Simulation summary

When C2H4 adsorbed on bare Cu(100) (coverage 0.99 per nm², intact) is calculated with RPBE, the shortest C(adsorbate)-Cu(surface) bond length is 2.32 Å.